DFT results

HfRu2Si in P4/mmm, no. 123; PET-OMAD-S (machine-learned potential) (remark: doubtful: the cell and its end members may not have kept one structure); energy of mixing ΔE_mix (reference states: RuSi and RuHf, both in space group Pm-3m): -22.55 meV per atom